1. the reaction SiCl2CH3* → SiClCH3* + Cl* on Si-terminated C49-TiSi2(021) (axes a < c < b): r²SCAN+rVV10//rev-vdW-DF2 (remark: not checked against measurements) reaction energy (each species adsorbed separately) -0.57 eV
2. bcc tantalum, defect pair of a single vacancy and a substitutional Au impurity, in the lowest form on its migration path: r2SCAN (remark: the same calculation in PBEsol missed its lab check) relaxation volume -9.9 Å³
3. polar orthorhombic (Pca21) Hf0.5Zr0.5O2 with Sc on 6.25% of the cation sites and compensating vacancies on 1.56% of the O sites, clamped to the polar phase's (001) plane at +2% biaxial strain, in its own lowest orientation, one quasi-random Hf15Zr15Sc2O63 cell: HSE06 on r²SCAN+rVV10 geometries (remark: not checked against measurements) theoretical band gap (counting any defect levels) 5.06 eV
4. the gas-phase reaction [Sc(OtBu)3]2 → 2 Sc(OtBu)3: ωB97M(2)//PBE0-D3(BJ) (remark: not checked against measurements) dissociation enthalpy at 298 K 305.0 kJ/mol
5. amorphous TiO2 with 4.1 OH per nm², reaction O-H* + MoO2Cl2 → O-MoO2Cl* + HCl at a full inhibitor layer of butanethiol (bound by BuSH + OH* → C4H9S* + H2O; 2.7 per nm²), less one molecule per cell,, 1.46 nm² cell: ωB97M-V//r²SCAN+rVV10 (remark: not checked against measurements; one patch of a glass that a learned potential made) transition-state energy (relative to the separated reactants) -0.22 eV, activation barrier (from the adsorbed state) 1.30 eV, shift of the transition-state energy by the inhibitor (inhibited less uninhibited surface, each at its best site) 0.56 eV, reaction energy (from the separated reactants to the adsorbed products) -0.63 eV, reaction energy (from the separated reactants to the separated products) -0.39 eV
6. reaction Mo(CH3NCH2)(N(CH3)2)* → Mo(N(CH3)2)* + CH3NCH2* on Mo(110): r²SCAN+rVV10//rev-vdW-DF2 (remark: this method puts whole depositions too far uphill) reaction energy (each species adsorbed separately) 0.56 eV
7. the gas-phase dissociative ionization e⁻ + ZrMeCl3 → ZrCl3 + CH3⁺ + 2 e⁻: PBE0-D3(BJ)//ωB97X-D3(BJ) (remark: not checked against measurements) thermochemical threshold energy at 0 K 12.94 eV
8. LiRuIn2 (Fm-3m): r2SCAN (remark: not checked against measurements) product ρλ of resistivity and mean free path (constant mean free path) 9.89 ×10⁻¹⁶ Ω m²